Relaxed structures from a DFT study of B on Si's site at the Si core of the Frank partial of vacancy type in SiC (P63mc)

They can include metastable forms and reference structures, such as a clean host or a free molecule. Learned potentials proposed many of the starting structures, and made any amorphous part.

The defect in the dipole's cell (BC360Si359, charge -1), relaxed in r2SCAN:
720
Lattice="15.9459 -19.0004 0.0069 16.0182 19.0004 0.1043 0 0 12.3107" pbc="T T T"
Si 21.27 -10.873 0.047
C 15.938 -9.073 0.031
C 21.261 -8.987 0.058
Si 19.486 -8.428 0.052
Si 24.782 -7.995 0.095
C 14.2 -6.487 0.051
C 19.503 -6.543 0.08
Si 15.99 -5.929 0.07
Si 21.283 -5.866 0.105
Si 26.474 -5.281 0.079
C 16.034 -4.059 0.106
C 21.258 -4 0.096
C 10.711 -3.707 0.068
Si 17.802 -3.439 0.112
Si 23.012 -3.359 0.087
Si 12.552 -3.336 0.104
C 8.989 2.864 0.119
Si 21.25 3.987 0.148
C 10.687 5.604 0.116
Si 7.118 5.751 0.066
C 21.276 5.85 0.107
C 16.009 5.93 0.124
Si 12.453 6.38 0.12
Si 17.769 6.571 0.116
C 7.128 7.653 0.065
C 12.462 8.257 0.097
C 17.766 8.463 0.091
Si 10.65 8.695 0.088
Si 15.988 9.079 0.091
C 10.652 10.573 0.067
C 24.737 -6.133 0.167
C 17.875 -1.565 0.151
C 12.693 -1.511 0.188
Si 10.982 -0.87 0.237
Si 16.137 -0.936 0.162
Si 21.367 -0.927 0.153
C 16.127 0.93 0.195
Si 19.544 1.546 0.224
Si 14.391 1.55 0.209
C 14.294 3.41 0.164
C 19.494 3.419 0.157
Si 10.733 3.747 0.154
Si 16.033 4.056 0.154
C 11.044 0.918 0.295
C 21.28 0.909 0.305
Si 9.223 1.025 0.398
Si 6.353 0.233 1.223
C 4.49 -0.357 1.344
C 25.259 0.445 1.345
C 7.998 -3.316 1.406
C 2.625 -2.901 1.443
Si 4.453 -2.305 1.416
Si 0.784 0.324 1.423
C 16.78 -16.752 1.468
C 18.617 -14.199 1.519
C 13.232 -14.037 1.499
Si 15.031 -13.487 1.512
Si 20.407 -13.514 1.547
C 15.042 -11.569 1.542
C 9.73 -11.098 1.517
Si 13.287 -10.821 1.536
C 7.945 -8.386 1.501
Si 11.516 -8.146 1.538
C 6.164 -5.673 1.476
Si 7.97 -5.223 1.461
Si 24.232 -1.133 1.539
C 30.889 -0.306 1.535
Si 27.183 0.526 1.478
C 6.348 2.286 1.479
Si 2.662 2.88 1.468
C 20.403 -11.586 1.574
Si 18.612 -10.992 1.561
C 18.602 -9.095 1.581
C 13.267 -8.929 1.554
C 23.927 -8.761 1.601
Si 16.837 -8.455 1.577
Si 22.148 -8.258 1.597
C 16.852 -6.566 1.604
C 22.231 -6.388 1.611
C 11.522 -6.264 1.556
Si 18.625 -5.937 1.614
Si 13.344 -5.832 1.592
B 23.877 -5.673 1.601
C 18.651 -4.063 1.643
C 13.401 -3.982 1.639
C 23.857 -4.015 1.598
Si 20.407 -3.41 1.643
Si 9.818 -3.011 1.61
Si 25.468 -3.027 1.592
C 29.107 -2.935 1.565
C 27.364 2.52 1.561
Si 29.185 3.025 1.574
Si 8.038 3.31 1.632
Si 23.877 3.795 1.578
C 8.028 5.218 1.618
C 23.932 5.644 1.588
Si 25.753 6.002 1.601
Si 9.776 6.101 1.647
Si 20.414 6.507 1.644
C 9.797 7.98 1.628
Si 7.981 8.38 1.606
C 15.12 8.423 1.635
C 20.416 8.391 1.621
Si 23.994 8.724 1.608
Si 13.323 8.945 1.631
Si 18.653 9.077 1.625
C 13.316 10.842 1.608
C 18.639 10.976 1.606
Si 11.503 11.307 1.602
Si 22.201 11.416 1.602
Si 16.853 11.634 1.603
C 11.496 13.215 1.589
C 16.838 13.556 1.582
Si 13.204 14.084 1.58
Si 18.634 14.174 1.575
Si 14.964 16.753 1.553
Si 15.187 -3.418 1.65
C 15.279 -1.553 1.699
C 20.491 -1.547 1.684
Si 13.553 -0.916 1.725
Si 18.737 -0.941 1.695
Si 16.962 1.561 1.733
C 11.679 3.321 1.706
C 16.896 3.438 1.697
C 22.092 3.356 1.691
Si 13.409 3.992 1.697
Si 18.643 4.053 1.692
C 13.369 5.843 1.663
C 18.641 5.93 1.659
Si 15.123 6.538 1.659
C 9.95 -1.18 1.805
C 13.569 0.926 1.758
C 18.699 0.926 1.753
Si 11.829 1.507 1.808
Si 22.171 1.508 1.883
C 8.764 -0.068 2.046
C 7.281 -0.558 2.61
Si 24.477 1.264 2.827
Si 7.179 -2.509 2.899
Si 3.563 0.306 2.916
C 14.039 -16.691 3.003
Si 15.871 -16.097 3.012
C 15.913 -14.171 3.046
Si 12.381 -13.297 3.043
Si 8.847 -7.848 3.04
C 24.737 -6.133 3.032
C 8.833 -5.949 3.018
Si 5.31 -4.947 3.007
C 5.344 -3.003 2.966
C 1.715 -0.324 2.952
C 28.057 -0.27 3.038
C 3.584 2.238 2.998
Si 5.403 2.911 3.026
Si 17.713 -13.553 3.061
C 17.718 -11.635 3.093
C 12.383 -11.383 3.07
Si 15.945 -10.967 3.086
Si 21.27 -10.873 3.118
Si 10.637 -10.568 3.06
C 15.938 -9.073 3.108
C 21.261 -8.987 3.124
C 10.601 -8.676 3.07
Si 14.183 -8.365 3.101
Si 19.486 -8.428 3.123
Si 24.782 -7.995 3.108
C 14.2 -6.487 3.128
C 19.502 -6.543 3.143
Si 15.99 -5.929 3.145
Si 21.283 -5.866 3.123
Si 10.663 -5.571 3.095
Si 26.473 -5.282 3.112
C 10.711 -3.707 3.145
Si 23.012 -3.359 3.108
C 26.492 -3.341 3.124
Si 28.146 -2.343 3.096
C 23.159 -1.442 3.103
Si 29.954 0.354 3.071
C 24.698 3.087 3.093
Si 26.542 3.323 3.11
C 5.383 4.872 3.079
C 26.6 5.247 3.135
Si 7.118 5.751 3.144
Si 23.074 6.328 3.139
C 7.128 7.653 3.142
C 23.076 8.204 3.145
C 10.652 10.573 3.141
C 21.303 10.847 3.143
C 15.971 10.982 3.147
Si 14.168 11.553 3.141
Si 19.535 11.587 3.141
C 14.143 13.494 3.122
C 19.526 13.507 3.119
Si 15.921 14.187 3.117
C 15.899 16.117 3.095
Si 17.722 16.75 3.083
C 16.034 -4.059 3.183
C 21.259 -4 3.173
Si 17.802 -3.439 3.188
Si 12.552 -3.336 3.182
C 17.875 -1.565 3.229
Si 16.137 -0.936 3.24
Si 21.368 -0.927 3.227
C 8.989 2.864 3.197
C 14.294 3.41 3.241
C 19.494 3.419 3.235
Si 10.733 3.747 3.232
Si 21.25 3.987 3.225
Si 16.033 4.056 3.232
C 10.687 5.604 3.194
C 16.009 5.93 3.202
C 21.276 5.85 3.184
Si 12.453 6.38 3.197
Si 17.769 6.571 3.193
C 12.462 8.257 3.175
C 17.766 8.463 3.169
Si 10.65 8.695 3.163
Si 21.32 8.956 3.156
Si 15.988 9.079 3.168
C 12.693 -1.511 3.265
Si 10.982 -0.87 3.315
C 16.127 0.93 3.272
Si 19.545 1.546 3.301
Si 14.391 1.55 3.286
C 11.044 0.918 3.373
C 21.282 0.908 3.383
Si 9.223 1.025 3.476
Si 6.353 0.233 4.301
C 4.49 -0.357 4.421
C 25.254 0.455 4.421
C 16.78 -16.752 4.545
Si 7.97 -5.223 4.539
C 7.998 -3.316 4.483
C 2.625 -2.901 4.52
Si 4.453 -2.305 4.494
Si 0.784 0.324 4.501
Si 2.662 2.88 4.545
C 18.617 -14.199 4.596
C 13.232 -14.037 4.577
Si 15.031 -13.487 4.589
Si 20.407 -13.513 4.624
C 15.042 -11.568 4.619
C 20.404 -11.584 4.649
C 9.73 -11.098 4.595
Si 18.612 -10.992 4.638
Si 13.287 -10.821 4.613
C 13.268 -8.929 4.632
C 7.945 -8.386 4.578
Si 11.516 -8.146 4.616
C 11.522 -6.264 4.634
C 6.164 -5.673 4.553
Si 23.872 -5.715 4.63
C 29.105 -2.935 4.641
Si 24.228 -1.119 4.611
C 30.889 -0.306 4.613
Si 27.181 0.527 4.554
C 6.348 2.286 4.556
C 27.364 2.521 4.639
Si 14.964 16.752 4.63
C 18.603 -9.094 4.656
C 23.927 -8.738 4.669
Si 16.837 -8.455 4.653
Si 22.123 -8.297 4.67
C 16.854 -6.566 4.679
C 22.12 -6.434 4.687
Si 18.628 -5.937 4.684
Si 13.344 -5.832 4.669
C 18.652 -4.064 4.72
C 13.401 -3.982 4.717
C 23.846 -3.893 4.675
Si 15.187 -3.418 4.728
Si 20.407 -3.409 4.715
Si 9.818 -3.011 4.688
Si 25.498 -2.986 4.664
Si 29.185 3.026 4.651
Si 8.038 3.31 4.71
Si 23.878 3.796 4.654
C 8.028 5.218 4.696
C 23.932 5.645 4.665
C 13.37 5.842 4.74
C 18.64 5.931 4.736
Si 25.753 6.003 4.678
Si 9.775 6.101 4.724
Si 15.123 6.537 4.736
Si 20.414 6.507 4.721
C 9.796 7.983 4.706
Si 7.982 8.387 4.678
C 15.12 8.423 4.712
C 20.416 8.391 4.699
Si 23.994 8.724 4.686
Si 13.324 8.945 4.708
Si 18.653 9.077 4.703
C 13.314 10.843 4.684
C 18.639 10.976 4.684
Si 11.5 11.302 4.674
Si 22.201 11.416 4.679
Si 16.853 11.633 4.681
C 11.477 13.213 4.655
C 16.838 13.556 4.66
Si 13.199 14.084 4.651
Si 18.634 14.174 4.653
C 15.279 -1.554 4.777
C 20.493 -1.546 4.762
Si 13.553 -0.916 4.803
Si 18.737 -0.94 4.772
C 13.569 0.926 4.835
C 18.698 0.926 4.83
Si 16.962 1.561 4.81
C 11.68 3.321 4.783
C 16.896 3.438 4.774
C 22.092 3.358 4.768
Si 13.41 3.991 4.775
Si 18.642 4.053 4.769
C 9.95 -1.18 4.883
Si 11.829 1.507 4.886
Si 22.169 1.51 4.961
C 8.764 -0.068 5.124
C 7.281 -0.558 5.688
Si 24.476 1.269 5.907
C 5.344 -3.003 6.044
Si 7.179 -2.509 5.977
C 1.715 -0.324 6.03
Si 3.563 0.306 5.994
C 14.039 -16.691 6.081
Si 15.871 -16.097 6.09
C 15.913 -14.171 6.124
Si 17.713 -13.553 6.139
Si 12.381 -13.297 6.121
C 12.384 -11.382 6.148
Si 10.637 -10.568 6.137
C 10.601 -8.676 6.148
Si 8.848 -7.848 6.117
C 8.834 -5.949 6.096
Si 5.31 -4.947 6.084
C 28.056 -0.27 6.116
Si 29.955 0.354 6.149
C 3.585 2.238 6.076
Si 5.403 2.911 6.104
C 17.719 -11.635 6.17
Si 15.945 -10.967 6.164
Si 21.267 -10.88 6.198
C 15.939 -9.072 6.185
C 21.255 -8.994 6.206
Si 14.183 -8.365 6.178
Si 19.479 -8.432 6.203
Si 24.795 -8.037 6.21
C 14.201 -6.487 6.205
C 19.486 -6.545 6.227
C 24.797 -6.169 6.201
Si 15.991 -5.93 6.222
Si 21.245 -5.866 6.225
Si 10.664 -5.571 6.173
Si 26.513 -5.274 6.206
C 10.711 -3.707 6.223
Si 22.996 -3.324 6.209
C 26.493 -3.34 6.205
Si 28.152 -2.339 6.176
C 23.157 -1.422 6.187
C 24.698 3.09 6.172
Si 26.542 3.324 6.188
C 5.383 4.873 6.156
C 26.601 5.248 6.212
Si 7.118 5.752 6.221
Si 23.074 6.328 6.216
C 7.129 7.657 6.218
C 23.076 8.204 6.223
C 17.766 8.463 6.246
Si 10.657 8.684 6.241
Si 21.32 8.956 6.233
Si 15.988 9.079 6.246
C 10.661 10.562 6.22
C 21.303 10.847 6.221
C 15.97 10.982 6.224
Si 14.167 11.553 6.219
Si 19.535 11.587 6.219
C 14.138 13.494 6.197
C 19.526 13.507 6.197
Si 15.919 14.187 6.194
C 15.899 16.117 6.172
Si 17.722 16.75 6.16
C 16.035 -4.059 6.26
C 21.256 -3.999 6.251
Si 17.802 -3.44 6.265
Si 12.552 -3.336 6.26
C 17.876 -1.565 6.306
C 12.693 -1.511 6.343
Si 16.137 -0.936 6.317
Si 21.362 -0.919 6.306
C 16.127 0.93 6.35
C 8.989 2.864 6.275
C 14.294 3.41 6.319
C 19.493 3.421 6.313
Si 10.734 3.747 6.31
Si 21.249 3.988 6.303
Si 16.032 4.056 6.309
C 10.688 5.605 6.271
C 16.009 5.93 6.279
C 21.276 5.85 6.262
Si 12.456 6.376 6.275
Si 17.769 6.571 6.271
C 12.467 8.253 6.252
Si 10.982 -0.87 6.392
Si 14.391 1.55 6.364
Si 19.542 1.548 6.379
C 11.044 0.918 6.45
C 21.277 0.914 6.461
Si 9.223 1.025 6.553
Si 6.353 0.233 7.378
C 4.49 -0.357 7.499
C 25.256 0.459 7.5
C 16.78 -16.752 7.623
C 6.164 -5.673 7.631
Si 7.97 -5.223 7.617
C 7.998 -3.316 7.561
C 2.624 -2.901 7.598
Si 4.453 -2.305 7.572
Si 0.784 0.324 7.579
Si 27.182 0.529 7.633
C 6.348 2.286 7.634
Si 2.662 2.879 7.623
C 18.617 -14.199 7.674
C 13.233 -14.036 7.655
Si 15.032 -13.486 7.667
Si 20.407 -13.515 7.702
C 15.043 -11.568 7.697
C 20.403 -11.587 7.729
C 9.73 -11.098 7.673
Si 18.611 -10.993 7.717
Si 13.288 -10.821 7.691
C 18.601 -9.095 7.736
C 13.268 -8.929 7.71
Si 16.835 -8.455 7.732
C 7.945 -8.386 7.656
Si 11.516 -8.146 7.694
C 11.523 -6.264 7.712
Si 13.345 -5.832 7.747
Si 25.498 -2.982 7.747
C 29.107 -2.934 7.721
Si 24.229 -1.11 7.694
C 30.889 -0.306 7.691
C 27.364 2.522 7.717
Si 29.185 3.026 7.729
Si 23.878 3.797 7.732
C 23.933 5.646 7.744
C 11.489 13.212 7.744
C 16.835 13.556 7.737
Si 13.207 14.085 7.735
Si 18.633 14.174 7.73
Si 14.965 16.753 7.708
C 23.927 -8.745 7.756
Si 22.121 -8.303 7.751
C 16.849 -6.567 7.76
C 22.12 -6.436 7.766
Si 18.618 -5.937 7.77
Si 23.869 -5.714 7.756
C 18.65 -4.064 7.799
C 13.401 -3.982 7.794
C 23.846 -3.893 7.753
Si 15.188 -3.419 7.806
Si 20.403 -3.407 7.798
Si 9.818 -3.011 7.765
C 20.493 -1.544 7.84
Si 8.038 3.31 7.787
C 22.093 3.358 7.846
Si 18.642 4.054 7.847
C 8.028 5.219 7.773
C 13.371 5.841 7.819
C 18.64 5.931 7.814
Si 25.754 6.003 7.756
Si 9.776 6.1 7.802
Si 15.124 6.537 7.814
Si 20.414 6.507 7.799
C 9.797 7.981 7.784
Si 7.982 8.38 7.761
C 15.121 8.423 7.79
C 20.416 8.391 7.777
Si 23.994 8.724 7.763
Si 13.325 8.942 7.787
Si 18.653 9.077 7.781
C 13.316 10.841 7.763
C 18.639 10.976 7.761
Si 11.504 11.298 7.757
Si 22.201 11.416 7.757
Si 16.852 11.633 7.759
C 15.28 -1.554 7.854
Si 13.553 -0.916 7.88
Si 18.736 -0.94 7.85
C 13.57 0.926 7.913
C 18.697 0.927 7.908
Si 16.961 1.561 7.888
C 11.679 3.321 7.861
C 16.896 3.438 7.852
Si 13.41 3.99 7.853
C 9.95 -1.18 7.96
Si 11.829 1.507 7.964
Si 22.168 1.511 8.039
C 8.764 -0.068 8.201
C 7.281 -0.558 8.765
Si 24.477 1.269 8.988
C 5.344 -3.003 9.122
Si 7.179 -2.509 9.054
C 1.715 -0.324 9.108
Si 3.563 0.306 9.071
C 14.039 -16.691 9.158
Si 15.871 -16.097 9.168
C 15.913 -14.171 9.201
Si 17.713 -13.553 9.217
Si 12.381 -13.297 9.198
C 17.719 -11.635 9.249
C 12.384 -11.382 9.225
Si 15.945 -10.967 9.242
Si 10.637 -10.568 9.215
C 10.601 -8.676 9.226
Si 8.848 -7.848 9.195
C 8.834 -5.949 9.174
Si 5.31 -4.947 9.162
C 28.057 -0.27 9.194
Si 29.955 0.354 9.227
C 3.585 2.238 9.154
Si 5.403 2.911 9.182
C 24.698 3.09 9.25
C 5.383 4.873 9.235
Si 17.722 16.75 9.239
Si 21.267 -10.88 9.278
C 15.939 -9.072 9.265
C 21.255 -8.994 9.286
Si 14.183 -8.365 9.257
Si 19.479 -8.432 9.283
Si 24.795 -8.037 9.304
C 14.201 -6.487 9.284
C 19.486 -6.545 9.306
C 24.797 -6.169 9.309
Si 15.991 -5.93 9.304
Si 21.245 -5.866 9.313
Si 10.664 -5.571 9.25
Si 26.513 -5.274 9.295
C 16.035 -4.059 9.339
C 21.256 -3.999 9.328
C 10.711 -3.707 9.301
Si 17.802 -3.44 9.346
Si 12.552 -3.336 9.337
Si 22.996 -3.324 9.296
C 26.493 -3.34 9.284
Si 28.152 -2.339 9.256
C 23.157 -1.423 9.266
Si 26.542 3.324 9.266
C 26.601 5.248 9.29
C 10.688 5.605 9.35
Si 7.118 5.752 9.3
C 21.276 5.85 9.34
Si 23.074 6.328 9.295
Si 17.769 6.571 9.349
C 7.129 7.657 9.299
C 23.076 8.204 9.301
C 12.467 8.253 9.33
C 17.766 8.464 9.324
Si 10.657 8.684 9.321
Si 21.32 8.956 9.311
Si 15.988 9.079 9.324
C 10.661 10.562 9.299
C 21.303 10.847 9.298
C 15.97 10.982 9.302
Si 14.167 11.553 9.299
Si 19.535 11.587 9.296
C 14.138 13.494 9.28
C 19.526 13.507 9.274
Si 15.919 14.187 9.274
C 15.899 16.117 9.251
C 17.876 -1.565 9.385
C 12.693 -1.511 9.421
Si 16.137 -0.936 9.395
Si 21.362 -0.919 9.386
C 16.127 0.93 9.428
Si 14.391 1.55 9.442
C 8.989 2.864 9.352
C 14.294 3.41 9.397
C 19.493 3.421 9.39
Si 10.734 3.747 9.388
Si 21.25 3.987 9.381
Si 16.032 4.056 9.388
C 16.009 5.93 9.357
Si 12.456 6.376 9.353
Si 10.982 -0.87 9.47
C 11.044 0.918 9.528
C 21.277 0.914 9.538
Si 19.542 1.548 9.457
Si 9.223 1.025 9.631
Si 6.353 0.233 10.456
C 7.998 -3.316 10.639
Si 4.453 -2.305 10.649
C 4.49 -0.357 10.577
C 25.256 0.455 10.578
C 16.78 -16.752 10.701
C 13.232 -14.036 10.732
Si 15.031 -13.487 10.745
C 7.945 -8.386 10.734
C 6.164 -5.673 10.708
Si 7.97 -5.223 10.694
C 2.625 -2.901 10.676
Si 0.784 0.324 10.656
Si 27.182 0.527 10.711
C 6.348 2.286 10.712
Si 2.662 2.88 10.701
C 18.617 -14.199 10.752
Si 20.407 -13.513 10.781
C 15.042 -11.568 10.775
C 20.404 -11.585 10.809
C 9.73 -11.098 10.75
Si 18.612 -10.992 10.796
Si 13.287 -10.821 10.769
C 18.603 -9.094 10.816
C 13.268 -8.929 10.788
C 23.927 -8.738 10.843
Si 16.837 -8.455 10.812
Si 22.123 -8.297 10.833
Si 11.516 -8.146 10.771
C 16.854 -6.566 10.84
C 22.12 -6.434 10.845
C 11.522 -6.264 10.789
Si 13.344 -5.832 10.825
C 23.846 -3.893 10.831
Si 9.818 -3.011 10.843
Si 25.498 -2.986 10.831
C 29.105 -2.935 10.8
Si 24.227 -1.118 10.778
C 30.889 -0.306 10.768
C 27.364 2.521 10.794
Si 29.185 3.026 10.807
Si 23.878 3.795 10.811
C 23.933 5.644 10.822
Si 25.753 6.003 10.834
Si 7.983 8.387 10.844
Si 23.994 8.724 10.841
C 13.314 10.843 10.842
C 18.639 10.976 10.839
Si 11.499 11.302 10.84
Si 22.201 11.416 10.835
Si 16.853 11.633 10.837
C 11.477 13.213 10.833
C 16.838 13.556 10.815
Si 13.199 14.084 10.819
Si 18.634 14.174 10.808
Si 14.964 16.752 10.787
Si 18.628 -5.937 10.855
Si 23.873 -5.715 10.882
C 18.652 -4.063 10.877
C 13.401 -3.982 10.872
Si 15.187 -3.418 10.884
Si 20.407 -3.409 10.881
C 15.279 -1.554 10.932
C 20.493 -1.545 10.917
Si 18.737 -0.94 10.928
Si 8.038 3.31 10.865
C 11.68 3.32 10.939
C 16.896 3.438 10.93
C 22.093 3.357 10.924
Si 13.41 3.991 10.931
Si 18.642 4.053 10.925
C 8.029 5.218 10.851
C 13.37 5.842 10.897
C 18.64 5.931 10.892
Si 9.775 6.101 10.88
Si 15.123 6.537 10.892
Si 20.414 6.507 10.877
C 9.796 7.983 10.862
C 15.12 8.423 10.868
C 20.416 8.391 10.855
Si 13.324 8.944 10.865
Si 18.653 9.077 10.858
C 9.95 -1.18 11.038
Si 13.553 -0.916 10.958
C 13.569 0.926 10.991
C 18.698 0.926 10.986
Si 11.829 1.507 11.042
Si 16.962 1.561 10.966
Si 22.169 1.508 11.116
C 8.764 -0.068 11.279
C 7.281 -0.558 11.843
Si 7.179 -2.509 12.132
Si 3.563 0.306 12.149
Si 24.478 1.263 12.066
C 14.039 -16.691 12.236
Si 15.871 -16.097 12.245
Si 5.31 -4.947 12.239
C 5.344 -3.003 12.199
C 1.715 -0.324 12.185
C 3.584 2.238 12.231
C 15.913 -14.171 12.279
Si 17.713 -13.553 12.294
Si 12.381 -13.297 12.276
C 17.718 -11.635 12.326
C 12.383 -11.383 12.303
Si 15.945 -10.967 12.32
Si 10.637 -10.568 12.293
C 10.601 -8.677 12.303
Si 14.183 -8.365 12.334
Si 8.847 -7.848 12.273
C 8.833 -5.949 12.251
Si 10.663 -5.571 12.328
Si 28.146 -2.343 12.336
C 23.158 -1.441 12.349
C 28.058 -0.27 12.272
Si 29.954 0.354 12.304
Si 5.403 2.911 12.259
C 24.697 3.086 12.329
Si 26.542 3.322 12.344
C 5.383 4.872 12.312
C 15.899 16.117 12.328
Si 17.722 16.75 12.316
C 26.492 -3.341 12.364
C 26.6 5.247 12.368
Si 23.074 6.328 12.372
C 23.076 8.204 12.378
Si 21.32 8.956 12.389
C 21.303 10.847 12.376
C 15.971 10.982 12.38
Si 14.168 11.553 12.376
Si 19.535 11.587 12.374
C 14.143 13.494 12.356
C 19.526 13.507 12.352
Si 15.921 14.187 12.35
